SiC (space group No. 216), B_Si substitutional defect in the Si core of a pure-edge Lomer dislocation, Burgers vector 1/2⟨110⟩, line along ⟨110⟩, glide plane (001), core structure: 5/7 ring, one defect per 12.3 Å of line / HSE06 on r²SCAN geometries (remark: not checked against measurements; the crystal between the cell's cores is strongly sheared) / most stable charge state (at the core, Fermi level at mid-gap): 1 e / most stable charge state (in the bulk, Fermi level at mid-gap): -1 e / transition level above the bulk valence band (+1/-1, at the core): 1.21 eV / transition level above the bulk valence band (0/-1, in the bulk): 0.39 eV
Mn dissolved interstitially in low-k organosilicate glass (SiCOH) with two CH3 groups for every three Si, Fermi level at mid-gap / r²SCAN+rVV10 on r²SCAN geometries (remark: not checked against measurements; the glass is a bond-switching model; a higher charge may be more stable; no lower charge was tried) / most stable charge state: 1 e
GaSb (space group No. 216), copper interstitial at the Sb-core 90-degree Shockley partial, Burgers vector 1/6⟨112⟩, line along ⟨110⟩, glide plane (111), core structure: glide set, with the double-period reconstruction, one defect per 17.3 Å of line / HSE06 on r²SCAN geometries (remark: not checked against measurements; an electronic state is unsure) / most stable charge state (at the core, Fermi level at mid-gap): -3 e / most stable charge state (in the bulk, Fermi level at mid-gap): 1 e / transition level above the bulk valence band (+1/-1, in the bulk): 0.69 eV
a-SiOₓ, x = 1.5, with a single Ge interstitial, Fermi level at mid-gap / PBEsol on r²SCAN geometries (remark: not checked against measurements; the glass is a bond-switching model; no lower charge was tried) / most stable charge state: 0.00 e
GaAs (space group No. 216), substitutional B on the Ga site at the As core of the Lomer edge dislocation, Burgers vector 1/2⟨110⟩, line along ⟨110⟩, glide plane (001), core structure: 5/7 ring, one defect per 16.0 Å of line / HSE06 on r²SCAN geometries (remark: not checked against measurements; the crystal between the cell's cores is strongly sheared) / most stable charge state (at the core, Fermi level 47% of the way up the gap): 0.00 e / most stable charge state (in the bulk, Fermi level 47% of the way up the gap): 0.00 e
Si (space group No. 227), N_Si at the perfect screw dislocation, Burgers vector 1/2⟨110⟩, line along ⟨110⟩, core structure: glide set, reconstructed with a double period, one defect per 15.4 Å of line / HSE06 on r²SCAN geometries (remark: not checked against measurements) / most stable charge state (at the core, Fermi level at mid-gap): 0.00 e / most stable charge state (in the bulk, Fermi level at mid-gap): 0.00 e / transition level above the bulk valence band (+1/0, at the core): 0.26 eV / transition level above the bulk valence band (+1/0, in the bulk): 0.45 eV / transition level above the bulk valence band (0/-1, in the bulk): 0.94 eV
additional Ir atom in BPSG containing three B and two P atoms for every 14 Si atoms, Fermi level at mid-gap / HSE06 on r²SCAN geometries (remark: not checked against measurements; the glass is a bond-switching model) / most stable charge state: 0.00 e
Ni interstitial in a-La$_{2}$Si$_{2}$O$_{7}$, Fermi level at mid-gap / DFT (r2SCAN) (remark: not checked against measurements; a learned potential made the glass) / most stable charge state: 1 e